Task: estimate the PBEsol (partly with r2SCAN force constants) + T-matrix and Boltzmann transport result for interstitial Fe in 4H-SiC (space group P63mc) (4H polytype, neutral, 2 unpaired electrons, 1e20 defects/cm³, averaged over directions) (remark: the same calculation in r2SCAN missed its lab check; leaves out scattering by the defect's spin or reorientation; from a small supercell, whose images affect the defect strongly; rough, as its distortion may be an artifact of one k-point).
Answer: κ$_{L}$ (300 K, massless defect, IFC perturbation only) 186 W/m·K

Q: What does HSE06 (partly with r2SCAN force constants) + T-matrix and Boltzmann transport give for W on the Al site in α-Al$_{2}$O$_{3}$ (space group R-3c) (direction-averaged, defect charge +3, carrier-phonon scattering not included) (remark: the same calculation in r2SCAN missed its lab check on dopants that give free carriers; the defect's scattering is probably a little low)?
A: The lattice thermal conductivity at room temperature for a defect concentration of 1 × 10¹⁷ cm⁻³ is 37.3 W/m·K, the 300 K lattice thermal conductivity at a defect density of 1E18 cm-3 is 36.9 W/m·K, the κ$_{ph}$ (T = 300 K, n$_{def}$ = 1 × 10¹⁹ cm⁻³) is 33.8 W/m·K, the κ$_{latt}$(300 K) at a defect concentration of 1×10²⁰ cm⁻³ is 22.6 W/m·K and the lattice thermal conductivity (LTC) with 1 × 10^21 defects/cm^3 at room temperature is 8.78 W/m·K.

Q: What does r2SCAN + T-matrix and Boltzmann transport give for Er on the Al site in wurtzite AlN (neutral defect, directionally averaged) (remark: this method missed its lab check)?
A: The lattice thermal conductivity at room temperature for a defect concentration of 1 × 10¹⁷ cm⁻³ is 340 W/m·K, the 300 K lattice thermal conductivity at a defect density of 1E18 cm-3 is 316 W/m·K, the κ$_{ph}$ (T = 300 K, n$_{def}$ = 1 × 10¹⁹ cm⁻³) is 245 W/m·K, the κ$_{latt}$(300 K) at a defect concentration of 1×10²⁰ cm⁻³ is 115 W/m·K and the lattice thermal conductivity (LTC) with 1 × 10^21 defects/cm^3 at room temperature is 30.0 W/m·K.

Q: What does HSE06 (partly with r2SCAN force constants) + T-matrix and Boltzmann transport give for the Al interstitial in zinc-blende GeSi (ordered approximant, net defect charge +1 e, e-ph scattering omitted) (remark: the same calculation in r2SCAN missed its lab check on dopants that give free carriers; from a small supercell, whose images affect the defect strongly; the real, disordered material conducts heat much less well)?
A: The lattice thermal conductivity at room temperature for a defect concentration of 1 × 10¹⁷ cm⁻³ is 133 W/m·K, the 300 K lattice thermal conductivity at a defect density of 1E18 cm-3 is 131 W/m·K, the κ$_{ph}$ (T = 300 K, n$_{def}$ = 1 × 10¹⁹ cm⁻³) is 118 W/m·K, the κ$_{latt}$(300 K) at a defect concentration of 1×10²⁰ cm⁻³ is 73.5 W/m·K and the lattice thermal conductivity (LTC) with 1 × 10^21 defects/cm^3 at room temperature is 31.0 W/m·K.

Q: What does r2SCAN + T-matrix and Boltzmann transport give for P on In's site in ZnInGaO4 (space group R3m) (ordered model, charge +2, no free-carrier scattering, 1e20 defects/cm³, averaged over directions) (remark: this method missed its lab check on dopants that give free carriers; the defect's scattering is probably a little low; the real, disordered material conducts heat much less well)?
A: The κ$_{L}$ (300 K, defect IFC perturbation only) is 20.7 W/m·K.

Q: What does HSE06 (partly with r2SCAN force constants) + T-matrix and Boltzmann transport give for Bi on the Ga site in wurtzite GaN (space group P6$_{3}$mc) (neutral defects at 1e20 cm⁻³) (remark: the same calculation in r2SCAN missed its lab check)?
A: The lattice thermal conductivity perpendicular to the c axis at room temperature is 79.2 W/m·K and the κ$_{L}$ ∥ c at room temperature is 75.6 W/m·K.

Task: estimate the HSE06 (partly with r2SCAN force constants) + T-matrix and Boltzmann transport result for the O interstitial in diamond (C) (uncharged) (remark: the same calculation in r2SCAN missed its lab check; from a small supercell, whose images affect the defect strongly).
Answer: lattice thermal conductivity at room temperature for a defect concentration of 1 × 10¹⁷ cm⁻³ 2610 W/m·K, 300 K lattice thermal conductivity at a defect density of 1E18 cm-3 2550 W/m·K, κ$_{ph}$ (T = 300 K, n$_{def}$ = 1 × 10¹⁹ cm⁻³) 2110 W/m·K, κ$_{latt}$(300 K) at a defect concentration of 1×10²⁰ cm⁻³ 1100 W/m·K and lattice thermal conductivity (LTC) with 1 × 10^21 defects/cm^3 at room temperature 397 W/m·K